Fe2PtPdNi8 (P2/m), +3% biaxial strain in the (001) plane, other dimensions held | PBE | magnetic moment: 0.98 μ_B/atom
InMnNb2O8 (C2/c) | PBE+U | magnetic moment: 0.33 μ_B/atom